Fe2Pd4GeSi (space group P4/mmm, tetragonal) by PBE (remark: not the ground state) => near-Fermi-level density of states (DOS, window half-width ≈ 0.2 eV) 0.933 states/eV per atom, spin polarization around the Fermi energy -63.36 %, maximum atom-resolved spin moment 2.672 μ_B
GeSb2Se2Te2 (space group I-4m2, tetragonal) by MS2 (remark: doubtful: it includes the strain energy of another functional's geometry) => E_f -0.06 eV per atom
Cd2SSe (space group Amm2, orthorhombic) by r²SCAN+rVV10 (remark: doubtful: it includes the strain energy of another functional's geometry) => E_f -0.58 eV per atom
KLaZr2O6 (space group P4/mmm, tetragonal) by AM05 (remark: doubtful) => direction-averaged hole mass mh (harmonic mean) 1.594 mₑ
tetragonal perovskite SRO (space group I4/mcm, tetragonal), biaxially strained by -1.6% in the (100) plane by PBEsol => magnetic moment 0.33 μB per atom [measured: unstrained SrRuO3 (orthorhombic perovskite, Pnma): saturation moment per atom 0.28 μB]
Ba2ZrTiO6 (space group Fm-3m, cubic), ε_biax = +2% in the (001) plane, all other strains zero by PET-OMat-S (machine-learned potential) => lowest q = 0 optical phonon frequency ν_opt (minus sign if imaginary) -178.5 cm-1
TeMoO6 (space group P4/mbm, tetragonal), pressurized to 5 GPa by r2SCAN => ΔV/V0 -3.288 %
Mg7Se2Te5 (space group R3m, rhombohedral) by PET-OMat-S (machine-learned potential) => bulk modulus B 36 GPa